Measurements on unstrained Cu3SbS4 (famatinite, I-42m) find a band gap of 0.74 eV (298 K). With PBEsol, we obtain for Cu$_{3}$SbS$_{4}$ (space group P$\bar{4}$3m) (at the lattice parameters of Cu$_{3}$AsS$_{4}$) a calculated band gap E$_{g}$ of 0.0 eV.